Q: What does DFT-r2SCAN give for KLiZnO2 [C2/m]?
A: The bulk over shear modulus is 1.87, the longitudinal sound speed is 5.56 km/s, the transverse sound speed is 3.11 km/s, the mean sound speed is 3.46 km/s, the Debye temperature is 442 K and the minimum lattice thermal conductivity is 1.2 W/(m K).

Q: What does DFT-r2SCAN give for tetragonal Sc2NiPt3Si4 [P-4m2]?
A: The log moment slope with log volume is 2.64 and the hydrostatic bulk modulus is 163 GPa.